We ran HSE06 on Ni3PdB2 (Pm) (remark: doubtful: it includes the strain energy of another functional's geometry) and found that its formation energy referenced to the Pnnm phases of Pd2B and Ni2B is 55.37 meV atom⁻¹.
We ran r²SCAN on NiPd7B4 (Cm) (remark: doubtful: the cell and its end members may not have kept one structure) and found that its formation energy referenced to the Pnnm phases of Pd2B and Ni2B is 38.73 meV atom⁻¹.